Calculated properties

Crystal & System & Theory & Remark & ¹⁷O NMR quadrupolar coupling parameter C_Q [MHz] \\
\hline
a-InGaZnO$_4$ & O atom (bonded to 2 Ga; to 1 In and 2 Ga without the defect; 1.56 Å from the defect) at interstitial H (charge -1; as a hydroxyl; nearest metals Ga at 2.4 Å, Ga at 2.5 Å, Ga at 2.7 Å, In at 2.8 Å and Ga at 2.9 Å) & HSE06 on r2SCAN geometries & such values missed their lab check; a learned potential made the glass; it may ionize in a larger cell; metals trap two of the electrons, and in HSE06 such forms are almost never as stable as charge +1 & -3.83 \\